Crystal  Symmetry  System  Functional  Remark  Result
diamond cubic Si  Fd-3m, no. 227  complex formed by substitutional Sn and a H interstitial defect, charge +1, Cs symmetry, local vibrational mode: the highest of 2, mainly a stretch of Si-H  r²SCAN  -  share of the mode's kinetic energy (on the defect's H) 0.98; angle of the motion from a ⟨111⟩ direction (for the defect's H) 6 degrees
4H-SiC  P63mc  C on Si's site, 4H polytype, charge 0, C3v symmetry, local vibrational mode: the 3rd highest of 3, mainly a stretch of C-C, in a phonon gap  r²SCAN  -  share of the mode's kinetic energy (on a C 1.69 Å from the defect's C) 0.47; share of the mode's kinetic energy (on the defect's C) 0.12; share of the mode's kinetic energy (on a C 1.68 Å from the defect's C, the higher in share of 2 such) 0.09; share of the mode's kinetic energy (on a C 1.67 Å from the defect's C) 0.03; share of the mode's kinetic energy (on a C 1.68 Å from the defect's C, the lower in share of 2 such) 0.03
CuAu-I ordered In0.5Ga0.5As  -  complex formed by a Si atom occupying a Ga lattice site and a H interstitial defect, In and Ga in alternate (001) planes (the real alloy is mostly random), charge 0, Cs symmetry, local vibrational mode: the 5th highest of 5, an asymmetric As-Si-As stretch  r²SCAN  -  share of the mode's kinetic energy (on the defect's Si) 0.82; share of the mode's kinetic energy (on an As 2.41 Å from the defect's Si, the higher in share of 2 such) 0.08; share of the mode's kinetic energy (on an As 2.41 Å from the defect's Si, the lower in share of 2 such) 0.08; angle of the motion from the c axis (for the defect's Si) 90 degrees
low quartz (SiO2)  -  complex formed by a C atom occupying a Si lattice site and a H interstitial defect, charge +1, C1 symmetry, local vibrational mode: the 4th highest of 6, mostly of atoms other than the defect's H and C  r²SCAN  may lie within the host's longitudinal optical band  share of the mode's kinetic energy (on an O 1.29 Å from the defect's C) 0.30; share of the mode's kinetic energy (on an O 1.28 Å from the defect's C) 0.29; share of the mode's kinetic energy (on an O 1.27 Å from the defect's C) 0.28
beta-Si3N4  P6_3/m, no. 176  complex formed by a Mg atom occupying a Si lattice site and a Si antisite on the N site, charge -2, C1 but nearly Cs symmetry, local vibrational mode: the 4th highest of 4 found about its light atoms, mostly of atoms other than the defect's Mg, in a phonon gap  r²SCAN  further local modes may be missing  share of the mode's kinetic energy (on a nearby Si, the 3rd highest in share of 3 such) 0.02
alpha-GaN  -  complex formed by a Cd atom occupying a Ga lattice site and a H interstitial defect, charge 0, Cs symmetry, local vibrational mode: the 3rd highest of 4, a bend or wag of H across its bond to N  r²SCAN  -  share of the mode's kinetic energy (on the defect's H) 0.96; angle of the motion from the c axis (for the defect's H) 86 degrees
monoclinic HfO2  P21/c  F on O's site next to interstitial H, charge -2, at a 4-fold site of O, C1 symmetry, local vibrational mode: the highest of 3  r²SCAN  -  share of the mode's kinetic energy (on the defect's H) 0.99
InGaZnO4  P2/m  Si on Ga's site next to Si on Ga's site, Ga and Zn ordered in rows, charge +2, Ci but nearly C2h symmetry, local vibrational mode: the 8th highest of 8  r²SCAN  -  share of the mode's kinetic energy (on an O 1.66 Å from the defect's Si, the highest in share of 4 such) 0.21; share of the mode's kinetic energy (on an O 1.66 Å from the defect's Si, the 2nd highest in share of 4 such) 0.19; share of the mode's kinetic energy (on an O 1.66 Å from the defect's Si, the 3rd highest in share of 4 such) 0.17; share of the mode's kinetic energy (on an O 1.66 Å from the defect's Si, the 4th highest in share of 4 such) 0.16; share of the mode's kinetic energy (on the other of the defect's two Si) 0.07; share of the mode's kinetic energy (on an O 1.62 Å from the defect's Si, the higher in share of 2 such) 0.06
alpha-Al2O3  -  complex formed by a C atom occupying an O lattice site and a Si atom occupying an Al lattice site, charge -3, C1 symmetry, local vibrational mode: the 2nd highest of 2  r²SCAN  -  share of the mode's kinetic energy (on the defect's C) 0.74; share of the mode's kinetic energy (on an Al 1.87 Å from the defect's C) 0.08; share of the mode's kinetic energy (on an Al 1.89 Å from the defect's C) 0.03; share of the mode's kinetic energy (on the defect's Si) 0.03; angle of the motion from the c axis (for the defect's C) 61 degrees
ordered Hf0.5Zr0.5O2  Pc, no. 7  complex formed by a H interstitial defect and an O self-interstitial, polar orthorhombic phase, Hf and Zr in alternate (001) planes, charge -1, at a 3-fold site of O, C1 symmetry, local vibrational mode: the 2nd highest of 3 found about its light atoms, a bend or wag of H across its bond to O  r²SCAN  further local modes may be missing  share of the mode's kinetic energy (on the defect's H) 0.94; share of the mode's kinetic energy (on the defect's O) 0.05